{"formula": "orthorhombic silicon(IV) sulfide", "case": "Si-site Pb (Pb_Si), 10% Pb", "xc": "rev-vdW-DF2", "calculated gap between the highest occupied and lowest unoccupied levels [eV]": 1.307}
{"formula": "Ga7P3As2Sb2", "sg": "Cm", "xc": "hybrid DFT (HSE06)", "calculated gap between the highest occupied and lowest unoccupied levels [eV]": 0.101}